First-principles data

Task: estimate the DD-PBE0 on HSE06 geometries result for a B dopant on a Ga site next to an As vacancy defect in gallium arsenide (charge 0, spin 1/2, about Cs symmetry, nucleus: As with 4 Ga at 2.44 to 2.50 Å, 6.59 Å from the atom with the most spin, mean of 2 alike) (remark: this charge is never the stable one; the isotropic part lacks core polarization).
Answer: ⁷⁵As isotropic hyperfine coupling constant a_iso 53.4 MHz and b(⁷⁵As) (anisotropic hf term, A∥ = a + 2b) 1.48 MHz